We ran WC on Sr3PbSe4 (space group #123) (biaxially strained by +1% in the (001) plane) and found that its computed smallest direct gap is 1.284 eV. When Cd5SSe3Te (space group #44) is calculated with mBJ, the computed smallest direct gap is 1.692 eV. When aluminum oxide (space group #160) is calculated with DFT-HSE06, the computed smallest direct gap is 6.059 eV. When Al2O3 (hR10, R-3c) is measured, the band gap is 8.7 eV (ceramic, >99% purity). When cadmium telluride is calculated with DFT-r2SCAN, the computed smallest direct gap is 1.156 eV. Experimentally, it has a band gap of 1.45 eV (cubic). We ran DD-PBE0 on Ag2CdSiSe3Te (space group #8) (biaxially strained by +3% in the (100) plane) and found that its computed smallest direct gap is 1.115 eV. When KCdP (space group #194) is calculated with DFT-HSE06, the computed smallest direct gap is 1.024 eV. We ran r2SCAN+SOC on InAl3As2Sb2 (space group R3m) (+3% biaxial strain in the (0001) plane) and found that its computed smallest direct gap is 0.544 eV. We ran DD-r2SCANH on Rb2YGaBr6 (space group #148) (at the lattice parameters of Rb2ScGaBr6) and found that its computed smallest direct gap is 4.968 eV.